Relaxed structures from a DFT study of V on C's site at the intrinsic stacking fault on (111) in C (Fd-3m)

They can include metastable forms, forms that only their symmetry keeps from distorting, and reference structures, such as a clean host or a free molecule. Many lattices were held, and may come from another functional. Learned potentials proposed many of the starting structures, and made any amorphous part.

A periodic cell with the fault and a point defect at one site (263 C and 1 V atoms, charge +1), relaxed in r2SCAN:
264
Lattice="7.5537 -4.3611 0 0 8.7223 0 0 0 22.6721" pbc="T T T"
C 3.778 -2.18 1.512
C 6.296 -2.18 1.512
C 0.001 0 1.512
C 2.519 0 1.512
C 5.037 0 1.512
C 1.26 2.18 1.512
C 3.778 2.181 1.512
C 6.296 2.181 1.512
C 0.001 4.361 1.512
C 2.519 4.361 1.512
C 5.037 4.361 1.512
C 1.26 6.542 1.512
C 5.037 -2.907 2.025
C 1.26 -0.726 2.025
C 3.777 -0.726 2.025
C 6.296 -0.727 2.025
C 0.001 1.454 2.025
C 2.518 1.454 2.025
C 5.036 1.454 2.025
C 1.26 3.634 2.024
C 3.777 3.634 2.025
C 6.296 3.635 2.025
C 0.001 5.815 2.025
C 2.519 5.815 2.025
C 5.036 -2.907 3.566
C 1.259 -0.727 3.567
C 3.777 -0.726 3.565
C 6.295 -0.727 3.566
C 0.001 1.454 3.567
C 2.518 1.454 3.567
C 5.037 1.454 3.566
C 1.259 3.633 3.565
C 3.778 3.635 3.566
C 6.296 3.635 3.565
C 0.001 5.815 3.566
C 2.518 5.815 3.566
C 6.296 -3.634 4.079
C 2.518 -1.453 4.079
C 5.035 -1.453 4.078
C 1.259 0.727 4.082
C 3.777 0.727 4.08
C 6.295 0.727 4.079
C 0.001 2.907 4.079
C 2.518 2.907 4.08
C 5.038 2.909 4.078
C 1.259 5.086 4.078
C 3.777 5.088 4.079
C 0.001 7.269 4.08
C 6.293 -3.633 5.622
C 5.031 -1.451 5.617
C 7.552 -1.453 5.622
C 1.259 0.727 5.627
C 3.779 0.728 5.622
C 6.295 0.727 5.62
C 2.52 2.908 5.622
C 5.041 2.91 5.617
C 1.259 5.082 5.617
C 3.777 5.088 5.62
C 0.001 7.266 5.622
C 2.518 7.266 5.622
C 6.287 -2.176 6.128
C 0 0 6.137
C 2.518 0 6.137
C 5.035 0.002 6.134
C 7.553 -0.002 6.134
C 1.259 2.181 6.137
C 3.785 2.185 6.128
C 6.297 2.181 6.134
C 2.519 4.359 6.134
C 5.037 4.363 6.134
C 1.259 6.532 6.128
C 3.775 6.542 6.134
C 6.265 -2.163 7.664
C 2.536 -0.01 7.685
C 5.036 0.005 7.676
C 7.549 -0.003 7.676
C 1.259 2.201 7.685
C 3.807 2.198 7.663
C 6.3 2.178 7.676
C 2.523 4.359 7.676
C 5.036 4.366 7.676
C 7.536 4.351 7.685
C 1.259 6.507 7.663
C 3.773 6.539 7.676
C 7.508 -2.881 8.18
C 3.784 -0.731 8.2
C 6.285 -0.716 8.195
C 7.549 1.439 8.195
C 2.564 1.48 8.18
C 5.051 1.456 8.195
C 1.259 3.642 8.2
C 3.787 3.646 8.195
C 6.288 3.63 8.2
C 2.523 5.8 8.195
C 5.021 5.818 8.195
C 1.259 7.942 8.18
C 7.294 -2.757 9.734
C 3.778 -0.727 9.739
C 6.266 -0.691 9.743
V 1.259 0.727 9.72
C 7.538 1.411 9.743
C 5.082 1.461 9.743
C 2.779 1.604 9.734
C 1.259 3.635 9.739
C 6.294 3.634 9.739
C 3.806 3.67 9.743
C 2.535 5.772 9.743
C 4.991 5.822 9.743
C 1.259 7.694 9.734
C 5.024 -1.447 10.264
C 7.509 -1.4 10.272
C 3.846 0.739 10.272
C 6.295 0.727 10.264
C 7.53 2.842 10.272
C 5.048 2.914 10.264
C 2.563 2.961 10.272
C 1.259 5.074 10.264
C 3.777 5.088 10.264
C 6.226 5.1 10.272
C 2.542 7.203 10.272
C 5.033 -1.452 11.831
C 7.544 -1.447 11.833
C 1.259 0.727 11.818
C 3.789 0.732 11.832
C 6.295 0.727 11.832
C 2.529 2.915 11.833
C 5.04 2.909 11.831
C 1.259 5.084 11.831
C 3.777 5.088 11.832
C 6.284 5.093 11.833
C -0.001 7.256 11.833
C 2.519 7.256 11.833
C 1.259 -0.726 12.336
C 3.778 -0.727 12.348
C 0.001 1.453 12.336
C 2.518 1.453 12.336
C 1.259 3.634 12.348
C 6.295 3.634 12.348
C 5.032 -2.905 12.356
C 6.291 -0.724 12.356
C 5.041 1.456 12.356
C 3.782 3.637 12.356
C 0 5.809 12.356
C 2.519 5.809 12.356
C 5.034 -2.906 13.917
C 7.553 -2.907 13.909
C 3.777 -0.726 13.913
C 6.293 -0.726 13.916
C 2.52 1.454 13.909
C 5.038 1.455 13.916
C 1.259 3.633 13.913
C 3.779 3.635 13.916
C 6.296 3.635 13.913
C 0.001 5.812 13.917
C 2.518 5.812 13.916
C 1.259 7.994 13.909
C 6.295 -3.634 14.429
C 2.518 -1.454 14.429
C 5.035 -1.453 14.433
C 1.26 0.727 14.426
C 3.777 0.727 14.429
C 6.295 0.727 14.434
C 0 2.907 14.429
C 2.519 2.907 14.429
C 5.038 2.908 14.433
C 1.26 5.086 14.433
C 3.777 5.088 14.434
C 0.001 7.268 14.43
C 6.296 -3.634 15.97
C 2.518 -1.454 15.97
C 5.036 -1.453 15.971
C 1.26 0.727 15.968
C 3.777 0.727 15.97
C 6.296 0.727 15.972
C 0.001 2.907 15.97
C 2.519 2.907 15.97
C 5.037 2.908 15.971
C 1.26 5.087 15.971
C 3.778 5.088 15.972
C 0.001 7.269 15.97
C 3.777 -2.18 16.484
C 6.296 -2.181 16.483
C 0.001 0 16.482
C 2.518 0 16.482
C 5.036 0 16.484
C 1.26 2.18 16.482
C 3.778 2.181 16.483
C 6.296 2.181 16.484
C 0.001 4.361 16.484
C 2.519 4.361 16.484
C 5.037 4.361 16.484
C 1.26 6.542 16.483
C 3.778 -2.18 18.024
C 6.296 -2.18 18.024
C 0.001 0 18.023
C 2.519 0 18.023
C 5.036 0 18.024
C 1.26 2.18 18.023
C 3.778 2.181 18.024
C 6.296 2.181 18.024
C 0.001 4.361 18.024
C 2.519 4.361 18.024
C 5.037 4.361 18.024
C 1.26 6.542 18.024
C 5.037 -2.907 18.537
C 1.26 -0.727 18.536
C 3.778 -0.727 18.537
C 6.296 -0.727 18.537
C 0.001 1.454 18.536
C 2.519 1.454 18.536
C 5.037 1.454 18.537
C 1.26 3.634 18.537
C 3.778 3.634 18.537
C 6.296 3.635 18.537
C 0.001 5.815 18.537
C 2.519 5.815 18.537
C 5.037 -2.907 20.077
C 1.26 -0.727 20.077
C 3.778 -0.727 20.077
C 6.296 -0.727 20.077
C 0.001 1.454 20.077
C 2.519 1.454 20.077
C 5.037 1.454 20.077
C 1.26 3.634 20.077
C 3.778 3.634 20.077
C 6.296 3.635 20.077
C 0.001 5.815 20.077
C 2.519 5.815 20.077
C 6.296 -3.634 20.59
C 2.519 -1.453 20.59
C 5.037 -1.453 20.59
C 1.26 0.727 20.59
C 3.778 0.727 20.59
C 6.296 0.727 20.59
C 0.001 2.908 20.59
C 2.519 2.908 20.59
C 5.037 2.908 20.59
C 1.26 5.088 20.59
C 3.778 5.088 20.59
C 0.001 7.269 20.59
C 6.296 -3.634 22.13
C 2.519 -1.453 22.131
C 5.037 -1.454 22.131
C 1.26 0.727 22.13
C 3.778 0.727 22.13
C 6.296 0.727 22.13
C 0.001 2.908 22.13
C 2.519 2.908 22.13
C 5.037 2.908 22.13
C 1.26 5.088 22.13
C 3.778 5.088 22.13
C 0.001 7.269 22.13
C 3.778 -2.18 22.643
C 6.296 -2.18 22.643
C 0.001 0 22.643
C 2.519 0 22.643
C 5.037 0 22.643
C 1.26 2.181 22.643
C 3.778 2.181 22.643
C 6.296 2.181 22.643
C 0.001 4.361 22.643
C 2.519 4.361 22.643
C 5.037 4.361 22.643
C 1.26 6.542 22.643

A periodic cell with the fault and a point defect at one site (263 C and 1 V atoms, charge +1), relaxed in r2SCAN:
264
Lattice="7.5537 -4.3611 0 0 8.7223 0 0 0 22.6721" pbc="T T T"
C 6.294 -2.182 1.508
C 2.516 -0.001 1.507
C 5.035 -0.001 1.507
C 7.553 -0.001 1.507
C 1.258 2.179 1.507
C 3.776 2.18 1.508
C 6.294 2.179 1.508
C 2.517 4.36 1.507
C 5.035 4.36 1.508
C 7.552 4.36 1.508
C 1.258 6.541 1.508
C 3.776 6.541 1.507
C 7.552 -2.909 2.02
C 3.774 -0.727 2.018
C 6.293 -0.728 2.019
C 2.516 1.452 2.02
C 5.034 1.453 2.02
C 7.552 1.452 2.02
C 1.258 3.632 2.018
C 3.775 3.633 2.02
C 6.293 3.633 2.02
C 2.517 5.813 2.019
C 5.034 5.813 2.02
C 1.257 7.994 2.02
C 7.549 -2.91 3.559
C 3.771 -0.728 3.555
C 6.29 -0.729 3.557
C 7.55 1.45 3.558
C 2.514 1.451 3.558
C 5.032 1.452 3.559
C 1.255 3.63 3.555
C 3.773 3.631 3.559
C 6.29 3.631 3.558
C 2.514 5.811 3.557
C 5.031 5.813 3.558
C 1.255 7.993 3.559
C 5.027 -1.454 4.065
C 7.549 -1.456 4.068
C 1.254 0.724 4.071
C 3.772 0.725 4.07
C 6.29 0.724 4.071
C 2.514 2.904 4.07
C 5.031 2.904 4.072
C 7.548 2.904 4.07
C 1.255 5.08 4.065
C 3.772 5.084 4.07
C 6.289 5.084 4.07
C 2.514 7.265 4.068
C 5.022 -1.453 5.599
C 7.544 -1.456 5.605
C 1.253 0.723 5.612
C 3.77 0.724 5.609
C 6.287 0.723 5.61
C 2.512 2.903 5.609
C 5.028 2.903 5.612
C 7.546 2.9 5.608
C 1.253 5.075 5.599
C 3.77 5.083 5.61
C 6.284 5.085 5.608
C 2.511 7.261 5.605
C 6.274 -2.176 6.103
C 2.513 -0.006 6.12
C 5.026 -0.001 6.122
C 7.546 -0.006 6.12
C 1.252 2.179 6.12
C 3.768 2.175 6.125
C 6.286 2.176 6.124
C 2.512 4.353 6.122
C 5.027 4.356 6.124
C 7.546 4.356 6.122
C 1.253 6.521 6.103
C 3.768 6.538 6.12
C 6.261 -2.167 7.624
C 1.254 6.505 7.624
C 2.516 -0.011 7.659
C 5.024 0.002 7.665
C 7.544 -0.006 7.662
C 1.249 2.184 7.659
C 3.764 2.173 7.669
C 6.284 2.173 7.666
C 2.514 4.35 7.665
C 5.024 4.355 7.666
C 7.542 4.354 7.663
C 3.767 6.536 7.662
C 7.514 -2.876 8.126
C 1.267 7.945 8.126
C 3.772 -0.731 8.183
C 6.277 -0.717 8.174
C 2.497 1.441 8.191
C 7.545 1.441 8.171
C 5.021 1.452 8.186
C 1.253 3.633 8.183
C 3.768 3.623 8.186
C 6.286 3.629 8.175
C 2.518 5.795 8.174
C 5.02 5.814 8.171
C 7.376 -2.707 9.593
C 1.343 7.741 9.593
C 3.78 -0.732 9.73
C 6.266 -0.685 9.728
C 2.511 1.449 9.733
C 7.547 1.425 9.719
C 5.024 1.458 9.733
C 1.256 3.64 9.73
C 3.774 3.622 9.733
C 6.283 3.628 9.712
C 2.54 5.769 9.728
C 5.008 5.823 9.719
C 7.519 -1.386 10.242
C 7.548 2.861 10.237
C 6.252 5.107 10.237
C 2.559 7.204 10.242
C 5.03 -1.443 10.252
C 3.758 0.725 10.263
C 6.275 0.74 10.251
C 2.507 2.892 10.262
C 5.027 2.903 10.254
C 1.265 5.078 10.252
C 3.779 5.065 10.251
V 0.826 0.477 10.423
C 6.305 -3.625 11.831
C 2.538 -1.458 11.829
C 5.046 -1.444 11.824
C 3.794 0.733 11.837
C 6.303 0.737 11.823
C 0.007 2.927 11.829
C 2.532 2.918 11.837
C 5.042 2.911 11.824
C 1.272 5.091 11.824
C 3.791 5.09 11.823
C 0.013 7.272 11.831
C 1.349 0.778 12.091
C 5.046 -2.895 12.35
C 6.302 3.638 12.345
C 0.016 5.817 12.35
C 1.294 -0.728 12.399
C 3.792 -0.721 12.352
C 6.303 -0.716 12.352
C 0.018 1.484 12.399
C 2.578 1.488 12.422
C 5.051 1.458 12.352
C 1.272 3.644 12.352
C 3.789 3.645 12.352
C 2.532 5.816 12.352
C 5.046 -2.899 13.918
C 3.787 -0.72 13.922
C 6.303 -0.718 13.919
C 5.052 1.461 13.921
C 1.27 3.64 13.922
C 3.791 3.644 13.921
C 6.308 3.642 13.919
C 0.013 5.819 13.918
C 2.531 5.817 13.919
C 1.272 -0.734 13.958
C 0 1.468 13.958
C 2.557 1.476 13.969
C 6.301 -3.628 14.445
C 2.534 -1.454 14.448
C 5.046 -1.446 14.437
C 6.307 0.734 14.437
C 0.008 2.921 14.448
C 5.049 2.915 14.436
C 1.271 5.093 14.437
C 3.789 5.095 14.437
C 0.009 7.27 14.445
C 1.275 0.736 14.467
C 3.799 0.733 14.455
C 2.535 2.923 14.455
C 6.301 -3.63 15.983
C 2.531 -1.451 15.984
C 5.046 -1.449 15.979
C 1.27 0.733 15.992
C 3.793 0.73 15.987
C 6.306 0.732 15.979
C 0.009 2.916 15.984
C 2.529 2.919 15.987
C 5.046 2.913 15.978
C 1.269 5.093 15.979
C 3.787 5.094 15.978
C 0.007 7.272 15.983
C 3.788 -2.177 16.493
C 6.303 -2.175 16.493
C 0.007 0.004 16.496
C 2.53 0.003 16.498
C 5.048 0.004 16.495
C 1.269 2.189 16.498
C 3.788 2.187 16.495
C 6.303 2.185 16.493
C 0.009 4.368 16.494
C 2.528 4.369 16.495
C 5.044 4.366 16.493
C 1.268 6.546 16.493
C 3.785 -2.177 18.032
C 6.302 -2.177 18.031
C 0.006 0.003 18.033
C 2.527 0.003 18.033
C 5.045 0.003 18.033
C 1.266 2.186 18.034
C 3.785 2.185 18.032
C 6.301 2.184 18.032
C 0.007 4.366 18.032
C 2.526 4.367 18.033
C 5.042 4.364 18.032
C 1.266 6.545 18.031
C 5.043 -2.904 18.544
C 1.266 -0.724 18.543
C 3.785 -0.724 18.544
C 6.302 -0.724 18.544
C 0.006 1.457 18.544
C 2.525 1.457 18.544
C 5.043 1.457 18.544
C 1.266 3.639 18.544
C 3.784 3.638 18.544
C 6.301 3.637 18.544
C 0.007 5.819 18.544
C 2.525 5.819 18.544
C 5.041 -2.905 20.082
C 1.264 -0.725 20.081
C 3.782 -0.725 20.082
C 6.3 -0.725 20.082
C 0.005 1.456 20.081
C 2.523 1.456 20.081
C 5.041 1.456 20.082
C 1.264 3.637 20.082
C 3.782 3.637 20.082
C 6.299 3.636 20.081
C 0.005 5.817 20.081
C 2.523 5.817 20.082
C 6.299 -3.633 20.593
C 2.522 -1.452 20.593
C 5.04 -1.452 20.593
C 1.263 0.729 20.592
C 3.781 0.729 20.593
C 6.299 0.729 20.593
C 0.004 2.909 20.593
C 2.522 2.909 20.593
C 5.04 2.909 20.593
C 1.263 5.09 20.593
C 3.781 5.09 20.593
C 0.004 7.27 20.593
C 6.297 -3.634 22.131
C 2.52 -1.453 22.13
C 5.038 -1.453 22.131
C 1.261 0.727 22.13
C 3.779 0.728 22.13
C 6.297 0.728 22.13
C 0.002 2.908 22.131
C 2.52 2.908 22.13
C 5.038 2.908 22.131
C 1.261 5.089 22.131
C 3.779 5.089 22.13
C 0.002 7.269 22.131
C 3.778 -2.18 22.642
C 6.296 -2.18 22.642
C 0.001 0 22.642
C 2.519 0 22.642
C 5.037 0.001 22.642
C 1.26 2.18 22.642
C 3.778 2.181 22.642
C 6.296 2.181 22.642
C 0.001 4.361 22.642
C 2.52 4.361 22.642
C 5.037 4.361 22.642
C 1.26 6.542 22.642

A periodic cell with the fault and a point defect at one site (263 C and 1 V atoms, charge +1), relaxed in r2SCAN:
264
Lattice="7.5537 -4.3611 0 0 8.7223 0 0 0 22.6721" pbc="T T T"
C 3.778 -2.181 1.507
C 6.296 -2.181 1.508
C 0.002 0 1.507
C 2.519 0 1.507
C 5.037 0 1.507
C 1.26 2.18 1.507
C 3.778 2.18 1.508
C 6.296 2.18 1.507
C 0.001 4.361 1.507
C 2.519 4.361 1.507
C 5.037 4.361 1.508
C 1.26 6.541 1.508
C 5.037 -2.908 2.02
C 1.26 -0.727 2.02
C 3.778 -0.727 2.019
C 6.296 -0.727 2.02
C 0.002 1.453 2.02
C 2.519 1.453 2.02
C 5.037 1.453 2.02
C 1.26 3.633 2.019
C 3.778 3.634 2.02
C 6.297 3.634 2.019
C 0.001 5.814 2.02
C 2.52 5.814 2.02
C 5.037 -2.907 3.558
C 1.26 -0.727 3.559
C 3.777 -0.727 3.556
C 6.296 -0.727 3.558
C 0.002 1.453 3.559
C 2.519 1.453 3.559
C 5.038 1.454 3.558
C 1.26 3.633 3.556
C 3.779 3.634 3.558
C 6.297 3.635 3.556
C 0.001 5.814 3.558
C 2.519 5.814 3.558
C 6.296 -3.634 4.07
C 2.52 -1.454 4.07
C 5.035 -1.452 4.068
C 1.26 0.727 4.073
C 3.779 0.727 4.07
C 6.296 0.727 4.071
C 0.001 2.907 4.07
C 2.519 2.907 4.07
C 5.04 2.909 4.068
C 1.261 5.085 4.068
C 3.778 5.088 4.071
C 0.001 7.268 4.07
C 6.294 -3.633 5.608
C 5.032 -1.451 5.604
C 1.261 0.727 5.614
C 3.781 0.728 5.608
C 6.296 0.726 5.611
C -0.001 2.908 5.608
C 2.522 2.908 5.608
C 5.043 2.91 5.604
C 1.261 5.081 5.604
C 3.779 5.088 5.611
C 0.002 7.266 5.608
C 2.52 7.266 5.608
C 3.777 -2.181 6.123
C 6.287 -2.175 6.111
C 2.521 -0.001 6.123
C 5.036 0.001 6.123
C 1.261 2.182 6.123
C 3.788 2.186 6.111
C 6.298 2.18 6.123
C 0.001 4.359 6.123
C 2.52 4.359 6.123
C 5.039 4.362 6.123
C 1.261 6.53 6.111
C 0 8.721 6.123
C 6.276 -2.169 7.639
C 3.799 2.192 7.639
C 1.261 6.517 7.639
C 2.528 -0.005 7.664
C 5.037 0.003 7.665
C 7.553 -0.003 7.665
C 1.261 2.189 7.664
C 6.3 2.179 7.665
C 2.522 4.359 7.665
C 5.038 4.364 7.665
C 7.547 4.356 7.664
C 3.775 6.54 7.665
C 7.527 -2.891 8.151
C 3.781 -0.729 8.183
C 6.29 -0.721 8.178
C 2.548 1.47 8.151
C 5.046 1.456 8.178
C 1.261 3.636 8.183
C 3.785 3.64 8.178
C 6.294 3.632 8.183
C 0 5.805 8.178
C 2.521 5.806 8.178
C 5.029 5.817 8.178
C 1.261 7.962 8.15
C 7.355 -2.792 9.646
C 2.72 1.568 9.646
C 1.261 7.763 9.645
C 3.783 -0.73 9.727
C 6.276 -0.703 9.729
C 7.545 1.423 9.729
C 5.069 1.459 9.728
C 1.261 3.639 9.727
C 6.292 3.631 9.726
C 3.799 3.658 9.729
C 2.53 5.784 9.729
C 5.006 5.82 9.729
C 7.525 -1.42 10.249
C 3.823 0.735 10.249
C 2.55 2.941 10.249
C 7.541 2.863 10.249
C 6.252 5.096 10.249
C 2.534 7.225 10.249
C 5.031 -1.451 10.254
V 1.261 0.726 10.302
C 6.296 0.726 10.253
C 5.044 2.911 10.253
C 1.261 5.079 10.254
C 3.778 5.087 10.253
C 5.036 -1.453 11.824
C 7.548 -1.449 11.831
C 3.787 0.729 11.831
C 6.296 0.726 11.824
C 2.527 2.912 11.831
C 5.039 2.907 11.824
C 1.261 5.085 11.824
C 3.779 5.087 11.824
C 6.288 5.09 11.831
C 0 7.259 11.831
C 2.521 7.259 11.831
C 1.26 0.726 12.076
C 3.78 -0.729 12.347
C 1.26 3.635 12.347
C 6.295 3.632 12.347
C 5.033 -2.906 12.352
C 7.531 -2.895 12.394
C 6.293 -0.724 12.352
C 2.543 1.467 12.394
C 5.042 1.455 12.352
C 3.782 3.637 12.352
C 0.001 5.809 12.352
C 2.521 5.809 12.352
C 1.261 7.967 12.394
C 5.034 -2.907 13.919
C 3.777 -0.727 13.919
C 6.293 -0.725 13.919
C 5.041 1.454 13.919
C 1.26 3.632 13.919
C 3.782 3.636 13.918
C 6.298 3.634 13.919
C 0.001 5.81 13.918
C 2.52 5.81 13.919
C 7.538 -2.898 13.954
C 2.536 1.463 13.954
C 1.261 7.975 13.954
C 5.036 -1.453 14.436
C 7.551 -1.448 14.446
C 3.786 0.726 14.446
C 6.296 0.726 14.436
C 2.523 2.913 14.446
C 5.039 2.908 14.435
C 7.551 2.9 14.446
C 1.261 5.085 14.435
C 3.779 5.087 14.436
C 6.289 5.087 14.446
C 2.523 7.261 14.446
C 1.26 0.726 14.459
C 2.523 -1.457 15.982
C 5.037 -1.454 15.977
C 1.26 0.726 15.987
C 3.782 0.725 15.982
C 6.296 0.726 15.977
C 0.001 2.911 15.982
C 2.52 2.911 15.982
C 5.038 2.907 15.977
C 7.552 2.904 15.982
C 1.26 5.087 15.977
C 3.778 5.087 15.977
C 6.292 5.086 15.982
C 3.78 -2.182 16.492
C 6.295 -2.181 16.491
C 2.521 -0.002 16.494
C 5.039 -0.001 16.492
C 1.26 2.182 16.494
C 3.779 2.18 16.491
C 6.295 2.179 16.492
C 0.001 4.362 16.492
C 2.52 4.362 16.492
C 5.036 4.36 16.492
C 1.26 6.54 16.491
C -0.001 8.72 16.494
C 3.779 -2.182 18.03
C 6.296 -2.181 18.03
C 2.52 -0.001 18.031
C 5.038 -0.001 18.03
C 1.26 2.181 18.031
C 3.779 2.18 18.03
C 6.295 2.18 18.03
C 0.002 4.362 18.03
C 2.519 4.362 18.03
C 5.036 4.36 18.03
C 1.26 6.541 18.03
C 0.001 8.721 18.031
C 5.037 -2.908 18.542
C 1.261 -0.728 18.542
C 3.779 -0.728 18.543
C 6.297 -0.727 18.542
C 0.001 1.453 18.542
C 2.52 1.453 18.542
C 5.037 1.453 18.542
C 1.261 3.635 18.542
C 3.778 3.634 18.542
C 6.296 3.633 18.542
C 0.001 5.814 18.542
C 2.52 5.814 18.542
C 5.038 -2.908 20.08
C 1.261 -0.728 20.08
C 3.779 -0.728 20.08
C 6.297 -0.727 20.08
C 0.002 1.453 20.08
C 2.52 1.453 20.08
C 5.038 1.453 20.08
C 1.261 3.634 20.08
C 3.778 3.634 20.08
C 6.296 3.634 20.08
C 0.002 5.815 20.08
C 2.52 5.814 20.08
C 6.296 -3.635 20.592
C 2.52 -1.454 20.592
C 5.038 -1.454 20.592
C 1.261 0.726 20.591
C 3.779 0.726 20.592
C 6.297 0.726 20.592
C 0.002 2.907 20.592
C 2.52 2.907 20.592
C 5.037 2.907 20.592
C 1.261 5.088 20.592
C 3.779 5.087 20.592
C 0.002 7.268 20.592
C 6.296 -3.635 22.13
C 2.519 -1.454 22.13
C 5.037 -1.454 22.13
C 1.26 0.727 22.129
C 3.778 0.726 22.13
C 6.296 0.727 22.13
C 0.002 2.907 22.13
C 2.519 2.907 22.13
C 5.037 2.907 22.13
C 1.261 5.088 22.13
C 3.778 5.088 22.13
C 0.001 7.268 22.13
C 3.778 -2.181 22.641
C 6.296 -2.181 22.642
C 0.002 0 22.641
C 2.519 0 22.641
C 5.037 0 22.641
C 1.26 2.18 22.641
C 3.778 2.18 22.642
C 6.296 2.18 22.642
C 0.001 4.361 22.642
C 2.519 4.361 22.641
C 5.037 4.361 22.642
C 1.26 6.541 22.642
